Simulation summary

bare Mo(110), reaction MoO2(acac)2 → MoO(acac)2* + O* (MoO2(acac)2 = bis(acetylacetonato)dioxomolybdenum) at a full inhibitor layer of butanethiol (bound by BuSH → C4H9S* + ½ H2; 5.9 per nm²), less one molecule per cell,, 1.54 nm² cell / r²SCAN+rVV10 (remark: not checked against measurements; the inhibitors move aside, over an unknown barrier) / ΔEr for forming the adsorbed products from the non-interacting reactants: -1.33 eV
4H-silicon carbide, Ga-for-Si substitution, 4H polytype, Si(h) site, q = -1, no phonon-carrier scattering, defect concentration 1×10²⁰ cm⁻³ / r²SCAN + T-matrix and Boltzmann transport (remark: this method missed its lab check on dopants that give free carriers; the defect's scattering is probably a little low) / mode-averaged phonon-defect scattering rate at 2 THz with only the interatomic force constants (IFCs) perturbed: 0.0095 ns⁻¹ / mode-averaged phonon-defect scattering rate at 3 THz with only the interatomic force constants (IFCs) perturbed: 0.050 ns⁻¹ / mode-averaged phonon-defect scattering rate at 4 THz with only the interatomic force constants (IFCs) perturbed: 0.19 ns⁻¹ / mode-averaged phonon-defect scattering rate at 6 THz with only the interatomic force constants (IFCs) perturbed: 2.1 ns⁻¹ / mode-averaged phonon-defect scattering rate at 8 THz with only the interatomic force constants (IFCs) perturbed: 24 ns⁻¹ / mode-averaged phonon-defect scattering rate at 12 THz with only the interatomic force constants (IFCs) perturbed: 31 ns⁻¹
a-InGaZnO4 model prepared by cooling at 3 K/ps, O atom (bonded to 1 In, 2 Ga and 1 Zn; 3.70 Å from the defect) at an O vacancy (charge +2; the missing O was bonded to 3 In; nearest metals In at 1.9 Å, In at 2.3 Å, In at 2.3 Å, Ga at 3.0 Å and Ga at 3.5 Å) / HSE06 on r²SCAN geometries (remark: such values missed their lab check; a learned potential made the glass) / ¹⁷O quadrupole coupling constant (C_Q): -1.73 MHz
bare Pt(111), one impact of a neutral 4 eV Xe atom, incident at 45° from the normal, on a line that passes 1.53 Å from Pt at the top and 1.54 Å from Pt at the top, slab at 0 K, depths below the host's highest atom, negative above it / r²SCAN molecular dynamics (remark: one trajectory, not a mean) / net potential-energy increase ΔEp after 466.3 fs: 0.68 eV